(10$\bar{1}$0)-oriented AlN surface, otherwise free of adsorbates, reaction Zn(C2H5)2(g) + NH2* → NH(ZnC2H5)* + C2H6(g) (exchange with a surface group; the two bonds swap partners) at a surface Al atom, adsorbate on an adjacent N: H, cell area: 1.23 nm²
functional: r²SCAN+rVV10
remark: the saddle covers only a later part of the step; charges from the smooth valence density
Bader charge of the reacting N atom at the transition state: -1.65 e
Bader charge of the reacting H atom at the transition state: 0.32 e
Bader charge of the reacting Zn atom at the transition state: 0.95 e
Bader charge of the reacting C atom at the transition state: -0.43 e

bare Pt(111), reaction NH2* → NH* + H* (ligand's decomposition on a metal; following NH3 → NH2* + H), 1.07 nm² cell
functional: r²SCAN+rVV10
remark: its electronic state is in doubt
Bader charge of the reacting N atom at the transition state: -0.90 e
Bader charge of the reacting H atom at the transition state: 0.18 e

clean InN(0001)-2×2 with In adatoms, reaction NH3(g) → NH2* + H* (dissociative adsorption; NH2 goes to the In rest atom and H to the In adatom) at an adatom and the nearest rest atom (bare In and bare In), 1.30 nm² cell
functional: r²SCAN+rVV10
Bader charge of the reacting N atom at the transition state: -1.19 e
Bader charge of the reacting H atom at the transition state: -0.15 e

otherwise H-covered diamond(111), reaction H(g) + NH2* → NH* + H2(g) (abstraction by a radical) at a surface C atom, a neighbouring C bears H, 0.88 nm² cell
functional: r²SCAN+rVV10
Bader charge of the reacting N atom at the transition state: -0.88 e